Relaxed structures from a DFT study of the reaction O-GaEt2* + H2O → O-GaEt(OH)* + C2H6 (co-reactant's ligand exchange; following O-H* + GaEt3 → O-GaEt2* + C2H6; the grafted Ga is bonded to one O and one OH of the surface) on hydroxylated bixbyite In2O3(111), with 3.4 bridging OH per nm²

They can include metastable forms and reference structures, such as a clean host or a free molecule. Learned potentials proposed many of the starting structures, and made any amorphous part.

A slab (C4GaH23In48O79), relaxed in r2SCAN+rVV10 with the first 49 atoms held:
155
Lattice="14.3236 0 0 -7.1618 12.4046 0 0 0 27.5" pbc="T T F"
H 4.276 0.312 6.001
H 11.913 3.546 6
H 5.291 8.563 6
H 0.086 6.326 6.257
H -1.729 9.163 6.256
H 1.632 9.319 6.257
O 4.125 0.157 6.938
O 12.12 3.493 6.937
O 5.232 8.755 6.94
O -0.043 6.332 7.211
O 1.694 9.202 7.21
O -1.659 9.272 7.21
O 3.449 5.996 7.621
O -3.697 6.417 7.621
O 0.241 12.394 7.621
O 8.838 3.029 7.812
O 5.363 3.233 7.812
O 7.277 6.14 7.812
O 10.528 0.131 7.859
O 2.008 3.218 7.858
O 8.942 9.053 7.859
In -1.904 5.331 8.169
In 3.492 8.091 8.17
In -1.595 11.385 8.169
In 3.666 1.933 8.328
In 7.031 1.986 8.265
In 10.812 2.209 8.328
In 9.084 5.096 8.264
In 5.364 5.319 8.264
In 7 8.26 8.328
In -0.003 8.269 8.389
In 1.7 5.216 8.525
In -3.497 8.32 8.525
In 1.79 11.269 8.525
In 0.347 2.245 8.673
In -5.394 10.978 8.673
In 5.04 11.583 8.672
O 1.87 0.644 8.817
O 12.826 1.298 8.816
O 6.782 10.46 8.818
O -0.257 4.351 9.133
O 3.517 10.007 9.134
O -3.268 10.448 9.133
O 5.279 0.783 9.196
O 11.002 4.181 9.196
O 5.197 7.437 9.195
O -1.653 7.294 9.305
O 1.667 7.327 9.305
O -0.021 10.185 9.306
O 7.328 2.22 10.34
O 5.453 4.942 10.325
O 8.723 5.186 10.337
O 3.477 2.347 10.523
O 7.448 8.208 10.526
O 10.542 1.831 10.554
O 1.946 4.885 10.681
O -3.907 8.27 10.688
O 1.954 11.65 10.711
O 0.302 2.032 10.837
O -5.557 11.141 10.834
O 5.258 11.65 10.847
In 12.554 1.358 11.138
In 2.053 0.87 11.169
In 5.402 1.295 11.196
In 10.497 4.033 11.208
In 5.567 7.08 11.213
In 6.891 10.182 11.173
In 0.007 4.151 11.302
In -3.585 10.331 11.308
In 3.575 10.329 11.313
In 7.159 4.115 11.361
In 1.786 6.926 11.446
In 8.765 1.178 11.546
In 3.819 4.224 11.458
In 8.902 6.976 11.463
In -2.063 7.389 11.456
In 0.263 10.486 11.456
O -0.29 6.262 11.766
O 1.874 9.026 11.762
O -1.602 9.538 11.774
O -1.922 3.404 11.922
O -3.266 12.387 11.945
O 5.192 9.05 11.967
O 6.868 0.062 12.133
O 10.838 5.915 12.132
O 3.763 6.428 12.121
O 5.595 3.041 12.377
O 8.884 3.263 12.391
O 6.996 6.015 12.371
O 1.631 0.972 13.309
O 12.707 0.983 13.263
O 7.239 10.466 13.28
O 0.283 3.972 13.47
O 3.318 4.084 13.459
O 9.026 7.465 13.464
O -3.892 10.179 13.461
O 3.55 10.677 13.484
O 9.089 0.754 13.649
O 1.493 6.987 13.792
O -1.866 7.622 13.783
O 0.359 10.23 13.847
In 2.094 9.077 13.926
In -0.34 6.05 13.951
In -1.795 9.68 13.956
In -1.654 3.096 14.082
In -3.73 12.339 14.104
In 5.375 9.469 14.153
In 7.162 12.369 14.247
In 7.164 0.044 14.293
In 11 0.205 14.348
In 3.501 6.071 14.324
In 10.655 6.34 14.329
In 5.198 3.197 14.446
In 7.278 6.29 14.445
In 1.886 2.936 14.465
In 8.945 2.96 14.47
In 8.752 9.286 14.45
O 3.785 8.157 14.747
O -1.985 5.08 14.787
O -1.871 11.601 14.775
O 7.011 2.16 14.905
O 8.951 5.046 14.896
O 5.458 5.256 14.893
O 3.665 1.843 15.032
O 10.912 2.336 14.958
O 6.919 8.293 15.032
O 5.542 11.395 15.318
O 0.029 1.967 15.377
O -5.458 11.396 15.402
O 2.176 4.799 15.685
O -4.084 8.131 15.679
H -0.113 1.964 16.331
H -5.411 11.508 16.358
O 0.745 12.021 16.4
O 10.475 0.06 16.53
H 1.728 12.186 16.536
H 2.32 4.789 16.635
H -4.186 8.009 16.627
H 10.587 1.014 16.674
H 7.44 0.245 16.961
H 3.622 9.29 16.959
Ga 4.933 11.459 17.139
H 12.351 2.194 17.314
H 5.962 8.462 17.286
H -0.124 0.387 17.681
C 4.246 9.725 17.747
C 5.337 8.726 18.143
C 13.21 0.344 18.155
C 12.607 1.749 18.282
H 4.913 7.795 18.533
H 3.582 9.927 18.595
H -1.051 2.449 18.797
H 11.678 1.722 18.857
H 5.992 9.13 18.921
H 6.231 12.339 19.153

A slab (C4GaH23In48O79), relaxed in r2SCAN+rVV10 with the first 49 atoms held:
155
Lattice="14.3236 0 0 -7.1618 12.4046 0 0 0 27.5" pbc="T T F"
H 4.276 0.312 6.001
H 11.913 3.546 6
H 5.291 8.563 6
H 0.086 6.326 6.257
H -1.729 9.163 6.256
H 1.632 9.319 6.257
O 4.125 0.157 6.938
O 12.12 3.493 6.937
O 5.232 8.755 6.94
O -0.043 6.332 7.211
O 1.694 9.202 7.21
O -1.659 9.272 7.21
O 3.449 5.996 7.621
O -3.697 6.417 7.621
O 0.241 12.394 7.621
O 8.838 3.029 7.812
O 5.363 3.233 7.812
O 7.277 6.14 7.812
O 10.528 0.131 7.859
O 2.008 3.218 7.858
O 8.942 9.053 7.859
In -1.904 5.331 8.169
In 3.492 8.091 8.17
In -1.595 11.385 8.169
In 3.666 1.933 8.328
In 7.031 1.986 8.265
In 10.812 2.209 8.328
In 9.084 5.096 8.264
In 5.364 5.319 8.264
In 7 8.26 8.328
In -0.003 8.269 8.389
In 1.7 5.216 8.525
In -3.497 8.32 8.525
In 1.79 11.269 8.525
In 0.347 2.245 8.673
In -5.394 10.978 8.673
In 5.04 11.583 8.672
O 1.87 0.644 8.817
O 12.826 1.298 8.816
O 6.782 10.46 8.818
O -0.257 4.351 9.133
O 3.517 10.007 9.134
O -3.268 10.448 9.133
O 5.279 0.783 9.196
O 11.002 4.181 9.196
O 5.197 7.437 9.195
O -1.653 7.294 9.305
O 1.667 7.327 9.305
O -0.021 10.185 9.306
O 7.329 2.22 10.34
O 5.454 4.943 10.325
O 8.723 5.186 10.338
O 3.477 2.347 10.522
O 7.448 8.208 10.525
O 10.541 1.831 10.553
O 1.946 4.885 10.681
O -3.908 8.27 10.688
O 1.954 11.65 10.712
O 0.302 2.032 10.837
O -5.557 11.141 10.834
O 5.259 11.65 10.847
In 12.553 1.359 11.136
In 2.054 0.87 11.168
In 5.403 1.295 11.196
In 10.496 4.033 11.208
In 5.567 7.08 11.213
In 6.891 10.182 11.173
In 0.006 4.151 11.302
In -3.586 10.331 11.308
In 3.576 10.329 11.314
In 7.159 4.115 11.362
In 1.786 6.925 11.445
In 8.765 1.178 11.547
In 3.819 4.224 11.457
In 8.901 6.976 11.464
In -2.064 7.389 11.455
In 0.263 10.486 11.457
O -0.29 6.262 11.765
O 1.877 9.026 11.76
O -1.603 9.538 11.773
O -1.923 3.404 11.921
O -3.265 12.386 11.945
O 5.193 9.049 11.969
O 6.868 0.063 12.133
O 10.837 5.915 12.133
O 3.763 6.428 12.12
O 5.593 3.042 12.376
O 8.885 3.262 12.391
O 6.996 6.015 12.373
O 1.633 0.974 13.307
O 12.707 0.984 13.261
O 7.241 10.465 13.279
O 0.283 3.972 13.469
O 3.318 4.084 13.458
O 9.024 7.466 13.466
O -3.892 10.179 13.462
O 3.553 10.676 13.487
O 9.09 0.752 13.651
O 1.492 6.986 13.792
O -1.866 7.621 13.783
O 0.357 10.229 13.837
In -0.34 6.049 13.95
In 2.094 9.078 13.925
In -1.795 9.679 13.955
In -1.655 3.096 14.081
In -3.728 12.339 14.104
In 5.378 9.467 14.155
In 7.165 12.371 14.239
In 7.164 0.045 14.293
In 3.5 6.07 14.322
In 10.654 6.34 14.329
In 11.002 0.205 14.351
In 5.198 3.196 14.445
In 7.277 6.294 14.448
In 1.885 2.936 14.464
In 8.945 2.959 14.472
In 8.751 9.286 14.453
O 3.782 8.156 14.744
O -1.986 5.079 14.786
O -1.87 11.599 14.779
O 7.011 2.158 14.899
O 8.949 5.047 14.897
O 5.458 5.255 14.891
O 3.665 1.843 15.032
O 10.912 2.333 14.96
O 6.919 8.295 15.042
O 5.55 11.401 15.312
O 0.029 1.968 15.374
O -5.457 11.399 15.402
O 2.173 4.798 15.684
O -4.082 8.132 15.68
H -0.115 1.964 16.328
H -5.411 11.515 16.357
O 0.76 11.962 16.385
O 10.479 0.032 16.534
H 1.738 12.149 16.532
H 2.312 4.788 16.635
H -4.181 8.009 16.628
H 10.576 0.985 16.695
H 3.907 9.15 16.925
H 7.432 0.112 17.001
Ga 4.965 11.461 17.134
H 12.321 2.213 17.299
H -0.13 0.434 17.695
C 4.325 9.717 17.763
H 5.188 9.136 18.105
C 13.198 0.379 18.156
C 12.575 1.775 18.272
H 2.406 10.396 18.549
H 11.641 1.737 18.84
H -1.098 2.487 18.789
C 3.295 9.857 18.887
H 6.214 12.38 19.157
H 2.96 8.884 19.26
H 3.696 10.407 19.744

A slab (C4GaH23In48O79), relaxed in r2SCAN+rVV10 with the first 49 atoms held:
155
Lattice="14.3236 0 0 -7.1618 12.4046 0 0 0 27.5" pbc="T T F"
H 4.276 0.312 6.001
H 11.913 3.546 6
H 5.291 8.563 6
H 0.086 6.326 6.257
H -1.729 9.163 6.256
H 1.632 9.319 6.257
O 4.125 0.157 6.938
O 12.12 3.493 6.937
O 5.232 8.755 6.94
O -0.043 6.332 7.211
O 1.694 9.202 7.21
O -1.659 9.272 7.21
O 3.449 5.996 7.621
O -3.697 6.417 7.621
O 0.241 12.394 7.621
O 8.838 3.029 7.812
O 5.363 3.233 7.812
O 7.277 6.14 7.812
O 10.528 0.131 7.859
O 2.008 3.218 7.858
O 8.942 9.053 7.859
In -1.904 5.331 8.169
In 3.492 8.091 8.17
In -1.595 11.385 8.169
In 3.666 1.933 8.328
In 7.031 1.986 8.265
In 10.812 2.209 8.328
In 9.084 5.096 8.264
In 5.364 5.319 8.264
In 7 8.26 8.328
In -0.003 8.269 8.389
In 1.7 5.216 8.525
In -3.497 8.32 8.525
In 1.79 11.269 8.525
In 0.347 2.245 8.673
In -5.394 10.978 8.673
In 5.04 11.583 8.672
O 1.87 0.644 8.817
O 12.826 1.298 8.816
O 6.782 10.46 8.818
O -0.257 4.351 9.133
O 3.517 10.007 9.134
O -3.268 10.448 9.133
O 5.279 0.783 9.196
O 11.002 4.181 9.196
O 5.197 7.437 9.195
O -1.653 7.294 9.305
O 1.667 7.327 9.305
O -0.021 10.185 9.306
O 7.325 2.218 10.344
O 5.45 4.939 10.327
O 8.722 5.185 10.338
O 3.477 2.349 10.526
O 7.452 8.206 10.521
O 10.54 1.832 10.555
O 1.942 4.889 10.682
O -3.902 8.274 10.691
O 1.95 11.654 10.708
O 0.301 2.03 10.839
O -5.551 11.142 10.833
O 5.263 11.648 10.841
In 2.05 0.871 11.173
In 5.395 1.301 11.194
In 12.55 1.351 11.15
In 10.497 4.031 11.208
In 5.567 7.082 11.214
In 6.894 10.181 11.171
In 0.005 4.149 11.303
In -3.582 10.334 11.309
In 3.579 10.333 11.314
In 7.158 4.117 11.363
In 0.263 10.477 11.437
In 8.768 1.18 11.547
In 3.813 4.229 11.458
In 1.781 6.933 11.451
In 8.903 6.976 11.463
In -2.062 7.385 11.457
O -0.29 6.261 11.769
O 1.86 9.035 11.774
O -1.596 9.539 11.787
O -1.922 3.402 11.919
O 5.198 9.048 11.964
O -3.266 12.391 11.953
O 6.856 0.045 12.116
O 10.836 5.915 12.13
O 3.758 6.431 12.117
O 5.601 3.036 12.389
O 8.881 3.263 12.393
O 6.997 6.016 12.372
O 1.628 0.978 13.315
O 12.684 0.972 13.271
O 7.252 10.47 13.27
O 0.281 3.968 13.47
O 3.31 4.087 13.459
O 9.03 7.472 13.462
O -3.887 10.184 13.464
O 3.556 10.687 13.453
O 9.05 0.76 13.663
O 1.488 7.003 13.799
O -1.865 7.616 13.784
In 2.112 9.105 13.945
O 0.354 10.23 13.911
In -0.336 6.043 13.954
In -1.808 9.669 13.966
In -1.661 3.081 14.081
In -3.737 12.341 14.109
In 7.166 0.002 14.244
In 5.382 9.483 14.153
In 7.149 12.372 14.244
In 3.491 6.085 14.321
In 10.656 6.343 14.327
In 10.963 0.192 14.419
In 5.176 3.224 14.446
In 7.274 6.305 14.446
In 1.877 2.936 14.472
In 8.957 2.98 14.473
In 8.749 9.292 14.451
O 3.793 8.163 14.738
O -1.99 5.072 14.777
O -1.871 11.598 14.801
O 10.897 2.318 14.929
O 8.948 5.061 14.897
O 5.448 5.275 14.888
O 3.668 1.846 15.038
O 7.003 2.21 14.95
O 6.923 8.301 15.034
O 5.565 11.387 15.313
O 0.016 1.97 15.383
O -5.452 11.403 15.4
O 2.172 4.8 15.68
O -4.068 8.148 15.676
H 7.212 1.244 16.251
H -0.161 1.957 16.332
O 3.189 11.833 16.343
H -5.422 11.515 16.356
O 7.48 0.312 16.553
H 2.281 4.807 16.635
H -4.189 8.012 16.62
H 2.47 12.262 16.819
H -0.483 12.317 16.916
H 4.414 8.817 16.96
H 11.932 2.073 17.103
Ga 4.914 11.313 17.127
H 13.913 0.514 17.794
C 4.738 9.466 17.778
C 12.131 1.731 18.122
H 5.723 9.1 18.086
C 12.883 0.397 18.164
H 11.151 1.636 18.598
H 2.75 9.717 18.642
H 12.662 2.53 18.651
C 3.747 9.383 18.943
H 13 0.067 19.201
H 3.643 8.362 19.326
H 4.053 10.01 19.786

A slab (C4GaH23In48O79), relaxed in r2SCAN+rVV10 with the first 49 atoms held:
155
Lattice="14.3236 0 0 -7.1618 12.4046 0 0 0 27.5" pbc="T T F"
H 4.276 0.312 6.001
H 11.913 3.546 6
H 5.291 8.563 6
H 0.086 6.326 6.257
H -1.729 9.163 6.256
H 1.632 9.319 6.257
O 4.125 0.157 6.938
O 12.12 3.493 6.937
O 5.232 8.755 6.94
O -0.043 6.332 7.211
O 1.694 9.202 7.21
O -1.659 9.272 7.21
O 3.449 5.996 7.622
O -3.696 6.416 7.621
O 0.241 12.394 7.621
O 8.838 3.029 7.812
O 5.363 3.233 7.812
O 7.277 6.14 7.812
O 10.528 0.13 7.859
O 2.008 3.218 7.858
O 8.942 9.052 7.859
In -1.904 5.331 8.169
In 3.492 8.091 8.17
In -1.595 11.385 8.169
In 3.666 1.933 8.328
In 7.031 1.986 8.265
In 10.812 2.209 8.328
In 9.084 5.096 8.264
In 5.364 5.319 8.264
In 7 8.26 8.328
In -0.003 8.269 8.389
In 1.7 5.216 8.525
In -3.497 8.32 8.525
In 1.79 11.269 8.525
In 0.347 2.245 8.673
In -5.394 10.978 8.673
In 5.04 11.583 8.672
O 1.87 0.644 8.817
O 12.826 1.298 8.816
O 6.782 10.46 8.818
O -0.257 4.351 9.133
O 3.517 10.007 9.134
O -3.268 10.448 9.133
O 5.279 0.783 9.196
O 11.002 4.181 9.196
O 5.198 7.437 9.195
O -1.653 7.294 9.305
O 1.667 7.327 9.305
O -0.021 10.185 9.306
O 7.329 2.219 10.34
O 5.455 4.94 10.324
O 8.723 5.188 10.337
O 3.477 2.347 10.522
O 7.449 8.208 10.525
O 10.542 1.832 10.554
O 1.944 4.884 10.681
O -3.905 8.271 10.689
O 1.954 11.65 10.711
O 0.302 2.032 10.837
O -5.556 11.141 10.834
O 5.257 11.651 10.847
In 12.553 1.359 11.138
In 2.052 0.87 11.168
In 5.403 1.294 11.196
In 10.497 4.035 11.208
In 5.567 7.081 11.212
In 6.891 10.183 11.171
In 0.006 4.151 11.302
In -3.584 10.331 11.309
In 3.574 10.329 11.315
In 7.159 4.116 11.361
In 1.786 6.927 11.446
In 8.766 1.179 11.545
In 3.818 4.223 11.454
In 8.902 6.977 11.464
In -2.062 7.39 11.456
In 0.264 10.485 11.457
O -0.289 6.262 11.768
O 1.87 9.027 11.769
O -1.598 9.539 11.779
O -1.922 3.405 11.922
O -3.267 12.387 11.943
O 5.193 9.051 11.962
O 6.869 0.059 12.133
O 10.838 5.916 12.133
O 3.762 6.424 12.112
O 5.598 3.038 12.378
O 8.884 3.266 12.39
O 6.995 6.016 12.372
O 1.629 0.972 13.308
O 12.705 0.985 13.263
O 7.239 10.466 13.279
O 0.282 3.971 13.472
O 3.319 4.081 13.455
O 9.024 7.466 13.465
O -3.894 10.178 13.46
O 3.549 10.675 13.485
O 9.087 0.759 13.648
O 1.494 6.984 13.798
O -1.865 7.622 13.782
In 2.1 9.072 13.938
O 0.364 10.231 13.873
In -0.339 6.051 13.953
In -1.795 9.678 13.961
In -1.654 3.098 14.082
In 5.382 9.468 14.147
In -3.732 12.339 14.102
In 7.16 12.369 14.246
In 7.166 0.036 14.292
In 10.996 0.205 14.348
In 3.504 6.064 14.316
In 10.655 6.342 14.329
In 5.199 3.196 14.446
In 7.276 6.296 14.448
In 1.886 2.935 14.464
In 8.947 2.967 14.468
In 8.752 9.287 14.453
O 3.806 8.14 14.713
O -1.985 5.081 14.786
O -1.873 11.602 14.764
O 7.013 2.168 14.92
O 8.951 5.051 14.898
O 5.46 5.253 14.893
O 3.665 1.843 15.03
O 10.912 2.34 14.957
O 6.923 8.297 15.046
O 5.536 11.397 15.313
O 0.03 1.963 15.381
O -5.459 11.398 15.402
O 2.18 4.794 15.686
O -4.077 8.135 15.678
H -0.106 1.959 16.336
H 2.36 9.966 16.384
H -5.409 11.512 16.357
O 10.483 0.082 16.535
O 0.685 12.277 16.457
H 2.336 4.773 16.634
H -4.176 8.013 16.627
H 1.679 12.321 16.568
H 7.508 0.733 16.742
H 10.633 1.033 16.664
H 4.666 8.91 17.024
Ga 4.909 11.434 17.129
H 12.389 2.152 17.366
H 2.278 8.556 17.438
C 2.643 9.585 17.375
C 4.153 9.679 17.608
H -0.129 0.305 17.699
H 2.078 10.191 18.087
C 13.206 0.271 18.177
C 12.631 1.684 18.328
H 4.378 9.466 18.658
H 11.699 1.668 18.898
H -1.014 2.362 18.856
H 6.221 12.246 19.167

A slab (C4GaH21In48O78), relaxed in r2SCAN+rVV10 with the first 49 atoms held:
152
Lattice="14.3236 0 0 -7.1618 12.4046 0 0 0 27.5" pbc="T T F"
H 4.276 0.312 6.001
H 11.913 3.546 6
H 5.291 8.563 6
H 0.086 6.326 6.257
H -1.729 9.163 6.256
H 1.632 9.319 6.257
O 4.125 0.157 6.938
O 12.12 3.493 6.937
O 5.232 8.755 6.94
O -0.043 6.332 7.211
O 1.694 9.202 7.21
O -1.659 9.272 7.21
O 3.449 5.996 7.621
O -3.697 6.417 7.621
O 0.241 12.394 7.621
O 8.838 3.029 7.812
O 5.363 3.233 7.812
O 7.277 6.14 7.812
O 10.528 0.131 7.859
O 2.008 3.218 7.858
O 8.942 9.053 7.859
In -1.904 5.331 8.169
In 3.492 8.091 8.17
In -1.595 11.385 8.169
In 3.666 1.933 8.328
In 7.031 1.986 8.265
In 10.812 2.209 8.328
In 9.084 5.096 8.264
In 5.364 5.319 8.264
In 7 8.26 8.328
In -0.003 8.269 8.389
In 1.7 5.216 8.525
In -3.497 8.32 8.525
In 1.79 11.269 8.525
In 0.347 2.245 8.673
In -5.394 10.978 8.673
In 5.04 11.583 8.672
O 1.87 0.644 8.817
O 12.826 1.298 8.816
O 6.782 10.46 8.818
O -0.257 4.351 9.133
O 3.517 10.007 9.134
O -3.268 10.448 9.133
O 5.279 0.783 9.196
O 11.002 4.181 9.196
O 5.197 7.437 9.195
O -1.653 7.294 9.305
O 1.667 7.327 9.305
O -0.021 10.185 9.306
O 7.325 2.225 10.338
O 5.452 4.939 10.326
O 8.724 5.188 10.339
O 3.472 2.348 10.524
O 7.451 8.207 10.522
O 10.543 1.832 10.551
O 1.941 4.887 10.681
O -3.9 8.276 10.694
O 1.957 11.652 10.709
O 0.3 2.031 10.838
O -5.55 11.139 10.834
O 5.261 11.649 10.846
In 12.552 1.353 11.147
In 2.047 0.868 11.175
In 5.388 1.308 11.187
In 10.497 4.034 11.209
In 5.566 7.081 11.213
In 6.895 10.181 11.172
In 0.004 4.15 11.303
In -3.579 10.335 11.314
In 3.577 10.331 11.32
In 7.158 4.119 11.364
In 0.268 10.481 11.44
In 8.769 1.183 11.533
In 3.813 4.228 11.457
In 1.782 6.93 11.45
In 8.904 6.978 11.464
In -2.061 7.389 11.46
O -0.29 6.262 11.77
O 1.862 9.033 11.778
O -1.59 9.541 11.788
O -1.923 3.401 11.919
O 5.196 9.051 11.962
O -3.267 12.391 11.954
O 6.855 0.053 12.089
O 10.839 5.915 12.133
O 3.758 6.424 12.112
O 5.595 3.039 12.383
O 8.882 3.258 12.389
O 6.995 6.018 12.373
O 1.619 0.966 13.313
O 12.69 0.974 13.272
O 7.254 10.46 13.276
O 0.276 3.97 13.471
O 3.31 4.078 13.456
O 9.031 7.468 13.464
O -3.875 10.183 13.475
O 3.55 10.677 13.48
O 9.06 0.741 13.647
O 1.489 6.996 13.801
O -1.861 7.624 13.788
In 2.105 9.087 13.95
O 0.369 10.262 13.909
In -0.339 6.047 13.957
In -1.781 9.68 13.968
In -1.664 3.09 14.08
In -3.74 12.336 14.113
In 7.123 0.077 14.209
In 5.386 9.468 14.151
In 3.498 6.064 14.318
In 10.654 6.338 14.331
In 7.147 12.361 14.252
In 10.975 0.199 14.388
In 7.272 6.294 14.449
In 1.873 2.931 14.467
In 8.938 2.961 14.473
In 5.185 3.191 14.45
In 8.756 9.284 14.457
O 3.809 8.137 14.706
O -1.989 5.078 14.785
O -1.854 11.614 14.785
O 7.004 2.133 14.89
O 10.894 2.339 14.931
O 8.941 5.046 14.892
O 5.457 5.243 14.889
O 3.655 1.839 15.031
O 6.926 8.29 15.044
O 5.549 11.365 15.315
O 0.021 1.963 15.382
O -5.454 11.395 15.405
O 2.171 4.794 15.682
O -4.078 8.127 15.684
H -0.13 1.961 16.335
H -5.41 11.505 16.361
H 2.345 9.813 16.474
O 3.267 12.329 16.477
H 2.308 4.785 16.633
H -4.194 7.996 16.629
H 10.39 0.837 16.789
H 4.705 8.841 17.013
Ga 4.867 11.385 17.123
H 12.273 2.086 17.263
C 2.682 9.461 17.458
H 2.346 8.425 17.568
C 4.197 9.597 17.619
H 14.125 0.284 17.692
C 13.131 0.265 18.16
C 12.546 1.68 18.244
H 2.14 10.075 18.18
H -1.095 2.393 18.718
H 4.476 9.391 18.657
H 11.629 1.688 18.839
H 6.137 12.281 19.169

A slab (C4GaH21In48O78), relaxed in r2SCAN+rVV10 with the first 49 atoms held:
152
Lattice="14.3236 0 0 -7.1618 12.4046 0 0 0 27.5" pbc="T T F"
H 4.276 0.312 6.001
H 11.913 3.546 6
H 5.291 8.563 6
H 0.086 6.326 6.257
H -1.729 9.163 6.256
H 1.632 9.319 6.257
O 4.125 0.157 6.938
O 12.12 3.493 6.937
O 5.232 8.755 6.94
O -0.043 6.332 7.211
O 1.694 9.202 7.21
O -1.659 9.272 7.21
O 3.449 5.996 7.622
O -3.696 6.416 7.621
O 0.241 12.394 7.621
O 8.838 3.029 7.812
O 5.363 3.233 7.812
O 7.277 6.14 7.812
O 10.528 0.13 7.859
O 2.008 3.218 7.858
O 8.942 9.052 7.859
In -1.904 5.331 8.169
In 3.492 8.091 8.17
In -1.595 11.385 8.169
In 3.666 1.933 8.328
In 7.031 1.986 8.265
In 10.812 2.209 8.328
In 9.084 5.096 8.264
In 5.364 5.319 8.264
In 7 8.26 8.328
In -0.003 8.269 8.389
In 1.7 5.216 8.525
In -3.497 8.32 8.525
In 1.79 11.269 8.525
In 0.347 2.245 8.673
In -5.394 10.978 8.673
In 5.04 11.583 8.672
O 1.87 0.644 8.817
O 12.826 1.298 8.816
O 6.782 10.46 8.818
O -0.257 4.351 9.133
O 3.517 10.007 9.134
O -3.268 10.448 9.133
O 5.279 0.783 9.196
O 11.002 4.181 9.196
O 5.198 7.437 9.195
O -1.653 7.294 9.305
O 1.667 7.327 9.305
O -0.021 10.185 9.306
O 7.326 2.223 10.341
O 5.451 4.94 10.328
O 8.723 5.184 10.34
O 3.472 2.351 10.523
O 7.452 8.206 10.523
O 10.541 1.83 10.551
O 1.943 4.889 10.681
O -3.9 8.276 10.694
O 1.956 11.654 10.71
O 0.301 2.03 10.837
O -5.55 11.139 10.834
O 5.262 11.646 10.842
In 12.551 1.351 11.149
In 2.048 0.87 11.172
In 5.386 1.311 11.186
In 10.495 4.03 11.211
In 5.567 7.081 11.214
In 6.895 10.18 11.173
In 0.004 4.15 11.3
In -3.578 10.336 11.314
In 3.58 10.336 11.319
In 7.159 4.115 11.369
In 1.78 6.93 11.449
In 0.264 10.485 11.432
In 8.772 1.182 11.543
In 3.814 4.23 11.46
In 8.904 6.976 11.465
In -2.062 7.388 11.46
O -0.292 6.262 11.766
O 1.855 9.038 11.772
O -1.587 9.542 11.793
O -1.923 3.401 11.915
O 5.194 9.049 11.966
O -3.266 12.392 11.954
O 6.851 0.05 12.087
O 10.837 5.915 12.131
O 3.758 6.434 12.12
O 5.593 3.04 12.385
O 8.883 3.251 12.4
O 6.996 6.016 12.373
O 1.623 0.975 13.308
O 12.684 0.966 13.265
O 7.254 10.462 13.273
O 0.279 3.972 13.464
O 3.31 4.086 13.459
O 9.03 7.466 13.465
O -3.876 10.183 13.473
O 3.555 10.679 13.477
O 9.049 0.726 13.663
O 1.486 6.998 13.792
O -1.862 7.622 13.788
In 2.102 9.09 13.93
O 0.368 10.263 13.946
In -0.34 6.042 13.953
In -1.786 9.677 13.973
In -1.661 3.079 14.074
In -3.745 12.34 14.112
In 7.102 0.089 14.203
In 5.382 9.477 14.156
In 7.15 12.371 14.239
In 3.493 6.075 14.324
In 10.652 6.333 14.331
In 10.965 0.194 14.428
In 7.274 6.294 14.45
In 1.873 2.938 14.468
In 8.942 2.949 14.491
In 5.181 3.2 14.452
In 8.754 9.286 14.455
O 3.785 8.158 14.746
O -1.992 5.07 14.775
O -1.862 11.613 14.788
O 6.995 2.139 14.889
O 10.899 2.315 14.91
O 8.941 5.04 14.889
O 5.452 5.254 14.889
O 3.653 1.844 15.03
O 6.92 8.293 15.035
O 5.568 11.394 15.312
O 0.017 1.974 15.371
O -5.452 11.4 15.399
O 2.167 4.805 15.68
O -4.079 8.129 15.681
H -0.162 1.97 16.319
H -5.414 11.518 16.354
O 3.222 12.068 16.473
H 2.291 4.8 16.633
H -4.191 8.001 16.628
H 2.508 11.434 16.585
H 4.282 8.902 16.956
H 12.06 2.096 17.076
Ga 4.948 11.364 17.138
H 14.04 0.489 17.727
C 4.635 9.53 17.78
C 13.018 0.414 18.128
C 12.307 1.771 18.091
H 5.597 9.104 18.084
H 11.349 1.715 18.613
H -1.433 2.563 18.573
H 2.663 9.878 18.667
C 3.644 9.483 18.948
H 13.154 0.094 19.166
H 3.484 8.464 19.311
H 3.988 10.077 19.799
